TaN (P-6m2), WC-type crystal, [0001] shear loading on (11-20), cell otherwise free to relax
functional: r2SCAN meta-GGA
remark: past the first instability in r2SCAN
minimum Ta–N distance at maximum stress among atoms that are neighbors in the unstrained crystal: 2.1 Å
length of the longest original Ta–N bond at the stress maximum: 2.55 Å